According to r²SCAN+rVV10, Cs₃Ge₂I₄Br₃ (Immm, orthorhombic) has a mean Bader basin volume (Cs) of 40.2 Å³, a mean Bader basin volume (Ge) of 17.9 Å³, a mean Bader basin volume (I) of 50.9 Å³ and a mean Bader basin volume (Br) of 37.5 Å³.
According to r2SCAN meta-GGA, PbSrCs₂F₆ (Fm-3m, cubic) has a mean Bader basin volume (Cs) of 37.6 Å³, a mean Bader basin volume (Sr) of 16.5 Å³, a mean Bader basin volume (Pb) of 20.9 Å³ and a mean Bader basin volume (F) of 18.1 Å³.
According to r2SCAN meta-GGA, ordered YGa₀.₂Al₀.₈ (P4/mmm, tetragonal) has a mean Bader basin volume (Y) of 17.6 Å³, a mean Bader basin volume (Ga) of 28.3 Å³ and a mean Bader basin volume (Al) of 29.0 Å³.
According to r2SCAN meta-GGA, Hf₈C₂N₃ (C2/m, monoclinic) has a mean Bader basin volume (Hf) of 15.6 Å³, a mean Bader basin volume (C) of 14.0 Å³ and a mean Bader basin volume (N) of 12.1 Å³.